{"formula": "amorphous Ga-Zn oxide (Ga:Zn = 5:1)", "case": "nearest metal to an H on metal at an O vacancy holding one H (charge -1; with two electrons trapped on metals)", "xc": "HSE06 on r2SCAN geometries", "remark": "such values missed their lab check; a learned potential made the glass; most sites are probably less stable than at charge +1", "gallium-71 quadrupolar coupling magnitude C_Q averaged across 4 sites where the atom is gallium [MHz]": 20.7, "lowest absolute value of e²qQ/h (C_Q) for ⁷¹Ga among 4 such sites occupied by gallium [MHz]": 13.8, "magnitude of the strongest ⁷¹Ga NMR quadrupolar coupling C_Q among 4 such Ga sites [MHz]": 23.9, "SD (1σ) of absolute ⁷¹Ga C_Q values (4 Ga sites) [MHz]": 4.8}